Within r2SCAN meta-GGA, LiMoSe$_{2}$ (R-3m) is found to have an E$_{f}$ of -0.6 eV atom⁻¹.